{"compound": "dimerized Si0.5Ge0.5(100) (2×1) with one Cl adsorbed on every dimer atom", "system": "one impact of a neutral 50 eV Kr atom, 0° incidence, line of flight 0.53 Å from Cl located 2.0 Å above the top and 1.22 Å from Ge located at the top, surface temperature 0 K", "method": "r2SCAN molecular dynamics", "remark": "the slab is thin for this impact; one trajectory, not a mean", "greatest depth of the Kr (below the host's highest atom, negative above it) [Å]": -0.01}